{"compound": "Zn₇S₄Se₃", "space_group": "R3m, rhombohedral", "method": "Stillinger-Weber (force field)", "elastic stiffness constant C44 [GPa]": 26.72, "Voigt-Reuss-Hill Poisson ratio ν_VRH": 0.339, "longitudinal sound speed in the polycrystalline material [km/s]": 5.139, "transverse sound velocity v_t of the polycrystalline aggregate [km/s]": 2.538, "Debye temperature derived from elastic moduli [K]": 307.1}
{"compound": "SbGa₂N₂As", "space_group": "I4̄m2, tetragonal", "method": "RPBE+D3", "DOS within ~0.2 eV of E_F [states/eV per atom]": 0.290}
{"compound": "WSiC2", "space_group": "Pm", "system": "+1.5% uniaxial strain along [010]", "method": "SevenNet-l3i5 (machine-learned potential)", "atomic volume [Å³/atom]": 11.7}
{"compound": "W₅GeSi₂", "space_group": "Ima2, orthorhombic", "method": "GGA-PBEsol", "atomic volume [Å³/atom]": 14.4}